Formula	Space group	Case	Method	Remark	Result
zircon (ZrSiO4)	-	point defect Re(Zr)	DD-RSH-CAM	-	full width at half maximum of the emission band at 300 K for electron capture at charge +1 0.93 eV
zinc-blende ZnS	F-43m	point defect Re(Zn)	HSE06	-	full width at half maximum of the emission band at 300 K for electron capture at charge +2 0.31 eV
rhombohedral LaAlO3	R-3c	Rh on La's site	DD-RSH-CAM	-	full width at half maximum of the emission band at 300 K for electron capture at charge 0 0.87 eV
ordered Mg0.75Cd0.25Te	P-43m	point defect Re(Mg), alloy with ordered site occupancies	HSE06	-	full width at half maximum of the emission band at 300 K for electron capture at charge +1 0.36 eV
ordered Ga0.25Al0.75P	P-43m	point defect Ir(Al), alloy with ordered site occupancies	HSE06	-	full width at half maximum of the emission band at 300 K for electron capture at charge +1 0.25 eV
ordered In0.5Al0.5P	P-4m2	point defect Si(P)	HSE06	not checked against measurements	full width at half maximum of the emission band at 300 K for electron capture at charge 0 0.31 eV
Pb2ZrTiO6 (PZT 50/50)	R3m	point defect Fe(i)	DD-RSH-CAM	a lower state may be missing; this method missed its lab check on levels	PL band width W(300 K) for hole capture by the +2 state 0.61 eV
ordered AlSb0.75As0.25	P-43m	point defect Ag(Al), alloy with ordered site occupancies	DD-RSH-CAM	-	full width at half maximum of the emission band at 300 K for electron capture at charge -1 0.21 eV